DFT results

When tetragonal MoRhPt (No. 107) is calculated with r2SCAN meta-GGA, the resistivity times mean free path, ρλ (along c) is 16.68 10⁻¹⁶ Ω m². We ran r2SCAN meta-GGA on cubic ReMn2Ga (No. 225) (remark: doubtful: the cells may be in different spin or electronic states, so their differences needn't come from the stated change) and found that its lowest optical phonon at the zone centre (negative if imaginary) is 122.1 cm⁻¹. We ran MS-B86bl on triclinic GaB4As2P2Sb (No. 1) (remark: doubtful) and found that its mean electron mass is 0.30 m_e. We ran r2SCAN+D3(BJ) on 1T-VS2 (No. 164) and found that its lowest optical phonon at the zone centre (negative if imaginary) is 137.5 cm⁻¹. When tetragonal Ba2Cu2CoO2Se2 (No. 139) is calculated with DFT (PBEsol), the net moment is 0.23 μB/atom. We ran BEEF-vdW on orthorhombic MgY2O4 (No. 74) and found that its calculated smallest direct gap is 3.769 eV. When tetragonal MgAl2Se4 (No. 111) is calculated with EV93, the mean electronic relative permittivity is 5.045, the long-wavelength refractive index (mean over directions) is 2.246 and the birefringence (extraordinary less ordinary index) is -0.087. We ran MACE-MPA-0 (machine-learned potential) on monoclinic Hf3Fe2CoPt6 (No. 12) and found that its bulk modulus is 236 GPa. We ran PET-OMat-S (machine-learned potential) on AgAl2B6 (P6/mmm) and found that its energy of formation is 0.20 eV/atom. When rhombohedral AuAgCl6 (No. 148) (-1% biaxial strain in the (0001) plane) is calculated with DFT-LDA, the lowest optical phonon at the zone centre (negative if imaginary) is 52.72 cm⁻¹. When tetragonal Ag2ZnCl4 (No. 82) is calculated with r2SCAN+SOC, the volume is 25.5 Å³/atom. We ran PET-OMat-S (machine-learned potential) on hexagonal LuAu4Sn (No. 191) (remark: without LO-TO splitting) and found that its top optical phonon is 135 cm-1. We ran PET-OMat-S+D3(BJ) (machine-learned potential) on AsSeCl (P3m1) (remark: without LO-TO splitting) and found that its top optical phonon is 282 cm-1. When rhombohedral WAu4 (No. 166) is calculated with optB88-vdW, the lowest optical phonon at the zone centre (negative if imaginary) is 23.62 cm⁻¹. When Zr2Se (P63/mmc) is calculated with GFN1-xTB (tight binding) (remark: doubtful: it relaxed to a cell whose proportions differ from the given one's by over 8%), the density of states within about 0.2 eV of the Fermi level is 4.017 states/eV per atom. When orthorhombic ordered Cs0.2Rb0.8I0.8Cl0.2 (No. 71) is calculated with DFT (PBEsol), the volume is 46.9 Å³/atom. We ran rVV10 on alpha-SnSe (Pnma) (+6.75% shear strain between [010] and [100]) (remark: without LO-TO splitting) and found that its top optical phonon is 174 cm-1. We ran SevenNet-l3i5+D3(BJ) (machine-learned potential) on InBN2 (P-4m2) (-1.5% uniaxial strain along [001]) and found that its volume is 10.1 Å³/atom. We ran r2SCAN meta-GGA on trigonal Hf4Ga2CN (No. 164) and found that its density is 11.56 g/cm³, its mean distance to the nearest neighbour is 2.410 Å, its lattice constant a is 3.251 Å, its lattice constant c is 13.80 Å and its mean distance from the Hf site to its 3 nearest neighbours is 2.252 Å. When orthorhombic ordered ScP0.25Sb0.75 (No. 65) is calculated with DFT (PBEsol), the energy of formation is -1.08 eV/atom. We ran HISS on tetragonal PdAuAgIn (No. 119) and found that its volume is 17.4 Å³/atom. When tetragonal Mo2Ge3 (No. 139) is calculated with DFT-LDA, the energy of formation is -0.10 eV/atom. We ran MACE-MPA-0 (machine-learned potential) on trigonal Hg4BiSb7 (No. 156) and found that its volume is 31.8 Å³/atom. We ran HSE06 hybrid DFT on tetragonal Rh2NiAl (No. 123) and found that its density of states within about 0.2 eV of the Fermi level is 0.532 states/eV per atom, its mean Fermi velocity is 4.340 10⁵ m/s, its shear modulus (Hill average) is 111.0 GPa, its Young's modulus (Hill average) is 287.1 GPa, its elastic constant C11 is 407.7 GPa and its elastic constant C12 is 103.2 GPa. When tetragonal NbMo3V8 (No. 115) is calculated with DFT-LDA, the density of states within about 0.4 eV of the Fermi level is 0.781 states/eV per atom. When chalcopyrite LiInS2 (No. 122) is calculated with DFT (PBEsol), the lowest optical phonon at the zone centre (negative if imaginary) is 82.65 cm⁻¹, the mean electronic relative permittivity is 5.133, the long-wavelength refractive index (mean over directions) is 2.266 and the birefringence (extraordinary less ordinary index) is 0.069. Experimentally, LiInS2 (Pna21) has a refractive index of 2.0319 (single crystal, at 10000 nm, least principal value, as-grown). We ran DFT (PBEsol) on hexagonal YCu2Al3 (No. 191) and found that its elastic constant C33 is 218.2 GPa, its elastic constant C44 is 84.28 GPa, its Poisson's ratio (Hill average) is 0.218, its longitudinal speed of sound in a polycrystal is 6.382 km/s, its transverse speed of sound in a polycrystal is 3.830 km/s and its elastic Debye temperature is 498.4 K. We ran r2SCAN meta-GGA on tetragonal TaCo2Al3 (No. 123) and found that its lattice constant a is 2.830 Å, its lattice constant c is 9.718 Å, its density is 8.100 g/cm³, its mean distance to the nearest neighbour is 2.510 Å and its mean distance from Ta to its 12 nearest neighbours is 2.846 Å. We ran DFT (PBEsol) on BaLaAuTe3 (P21/m) and found that its volume is 34.0 Å³/atom. When orthorhombic Ni5Al3 (No. 65) (+1% biaxial strain in the (100) plane) is calculated with EAM (force field), the energy relative to the unstrained cell is 0.566 meV/atom and the mean in-plane stress, positive in tension is 0.717 GPa. When Zr2S3Te (P3m1) is calculated with rVV10, the density of states within about 0.2 eV of the Fermi level is 0.268 states/eV per atom. When K2HgSiSe4 (I-42m) is calculated with DFT (PBEsol) (remark: without LO-TO splitting), the top optical phonon is 390 cm-1.